MACE-MPA-0 (machine-learned potential) gives Ca4SbSe2Cl (I4/mmm) a Hill shear modulus of 26.45 GPa, an E_VRH of 64.61 GPa, a c11 of 94.30 GPa, a c12 of 15.72 GPa, a c13 of 15.08 GPa and a c33 of 70.59 GPa. SevenNet-l3i5 (machine-learned potential) predicts that Zr4As3O (Cmmm) has a Hill shear modulus of 36.26 GPa, an E_VRH of 99.02 GPa, a Poisson's ratio νH in the Hill approximation of 0.365, a longitudinal wave velocity of the polycrystalline aggregate of 5.071 km s⁻¹, a transverse elastic wave velocity in the polycrystal of 2.336 km s⁻¹ and a θD^el of 294.1 K. PET-MAD-S 1.6 (machine-learned potential) predicts that AlCdH₅ (Immm) has a Hill shear modulus of 19.88 GPa, an E_VRH of 53.56 GPa, a Poisson's ratio νH in the Hill approximation of 0.347, a longitudinal wave velocity of the polycrystalline aggregate of 5.093 km s⁻¹, a transverse elastic wave velocity in the polycrystal of 2.466 km s⁻¹ and a θD^el of 377.0 K. PET-OMat-S (machine-learned potential) predicts that FeGaTi₂ (F4̄3m) (in the unit cell of Mn₂FeGa) has a Hill shear modulus of 77.89 GPa, an E_VRH of 214.1 GPa, a c11 of 334.5 GPa, a c12 of 257.6 GPa, a c44 of 124.6 GPa and a Poisson's ratio νH in the Hill approximation of 0.374.